DFT-r2SCAN run on monoclinic AgCr4O14Tl3 (C2/c) finished: r²SCAN energy gap without spin-orbit interaction = 1.90 eV
DFT-r2SCAN run on tetragonal HfInPtRh (I-4m2) finished: bulk resistivity times mean free path along the axis where the product is largest = 56.6 ×10⁻¹⁶ Ω m²
DFT-r2SCAN run on tetragonal Cs4O10P2U (P42/nmc) finished: 3p orbital population per P atom (occupied states) = 1.1, band center ε_3p − E_VBM of occupied P states = -4.41 eV, 2p orbital population per O atom (occupied states) = 4.9, band center ε_2p − E_VBM of occupied O states = -2.34 eV
DFT-r2SCAN run on rhombohedral MnNa3Sc3Se8 (R-3m) finished: calculated minimum vertical gap between the valence and conduction bands = 0.37 eV